When a two-dimensional crystal of 4H-GaSe (layer count 3) is calculated with GLLB-SC, the harmonic mean of the directional hole effective masses is 1.826 m0.

We ran r2SCAN meta-GGA on Al3In3WO12 in R3 (remark: doubtful) and found that its harmonic mean of the directional hole effective masses is 6.895 m0 and its mixing energy relative to Al6WO12 and In6WO12 in the R-3 structure is 53.91 meV atom⁻¹.

When YSc4Al2N7 in Cm is calculated with GGA-PBEsol, the harmonic mean of the directional hole effective masses is 0.437 m0.

We ran GGA-PBEsol on Zn6TeS2Se3 in C2 and found that its harmonic mean of the directional hole effective masses is 0.258 m0 and its mixing energy relative to Zn2SSe and Zn2TeSe in the P-4m2 structure is 4.739 meV atom⁻¹.

When Na2TaNbO6 in P4/m is calculated with GGA-PBE, the harmonic mean of the directional hole effective masses is 1.667 m0.

We ran r2SCAN meta-GGA on Sc5Ga3O12 in R3 (remark: doubtful) and found that its harmonic mean of the directional hole effective masses is 1.290 m0.

When InGaAl2O6 in Cm is calculated with rSCAN, the harmonic mean of the directional hole effective masses is 3.464 m0.

We ran revPBE+D3(BJ) on a two-dimensional crystal of MgCd2Cl6 in P-31m (layer count 3) (remark: doubtful) and found that its harmonic mean of the directional hole effective masses is 1.447 m0.

We ran GLLB-SC on PbFCl-type SrFCl (remark: doubtful) and found that its harmonic mean of the directional hole effective masses is 1.896 m0.

We ran MS2 on MgCd2ZnTe4 in Cm and found that its harmonic mean of the directional hole effective masses is 0.259 m0.

We ran rev-vdW-DF2 on a sheet of alpha-GeSe in Pnma (2 layers) (remark: doubtful) and found that its harmonic mean of the directional hole effective masses is 0.214 m0.

When ordered In0.4Al0.6As in Imm2 is calculated with GGA-PBEsol, the harmonic mean of the directional hole effective masses is 0.357 m0.

When Mg3Cd2BeZn2S8 in Cmm2 is calculated with TPSS (remark: doubtful), the harmonic mean of the directional hole effective masses is 0.588 m0.

We ran GGA-PBEsol on KNaSb2O6 in R3 (remark: doubtful) and found that its harmonic mean of the directional hole effective masses is 4.279 m0.

When In2GaP3 in P1 is calculated with PBE+D4, the harmonic mean of the directional hole effective masses is 0.151 m0.

When HfSnW2O10 in Pm is calculated with rSCAN, the harmonic mean of the directional hole effective masses is 2.103 m0.